First-principles data

| Formula | Symmetry | Case | Functional | PM-state E_gap (DMFT) [eV] | Correlation-induced mass enhancement calculated with DMFT | γ_DMFT per f.u. [mJ/(mol K²)] | Largest dynamically screened local magnetic moment along a single axis in the paramagnetic phase (DMFT) [Bohr magnetons] | Maximum root-mean-square z component of the instantaneous local moment in DMFT [Bohr magnetons] |
|---|---|---|---|---|---|---|---|---|
| monoclinic Mn₃NiSi₄ | P2₁, monoclinic | double counting: fixed, bands: pbesol, kelvin: 600 | PBEsol+DMFT at 600 K with a fixed double counting, paramagnetic | 0.0 | 1.86 | 37.5 | 0.82 | 2.04 |
| trigonal YSc₃Fe₆Si₂ | P3m1, trigonal | double counting: fixed, bands: pbesol, kelvin: 600 | PBEsol+DMFT at 600 K with a fixed double counting, paramagnetic | 0.0 | 2.81 | 248.8 | 1.20 | 2.09 |